DFT results

- MoRu2Ni, (100) thin film, ~8 Å thick ({11-20} of the parent hexagonal lattice), outermost Ni replaced by Pt: HSE06 calculated energy gap 0.00 eV
- Co2Ni2Ru3 [#8]: r2SCAN calculated energy gap 0.00 eV
- Hf2PdH2 [#139], (101) surface, 12.2 Å thin film: HSE06 calculated energy gap 0.00 eV
- PbVAsO6 [#149], (11-20) surface, 10.0 Å thin film: HISS+SOC calculated energy gap 3.42 eV
- Sr2ScAg4Ge3 [#115]: HSE06 calculated energy gap 0.00 eV
- KUF6 [#148], (11-20) surface, 3.8 Å thin film: HISS calculated energy gap 6.12 eV
- Y4CuIn [#11], (001) surface, 8.4 Å thin film: HISS calculated energy gap 0.00 eV
- La8CuSn2 [#2]: HSE06 calculated energy gap 0.00 eV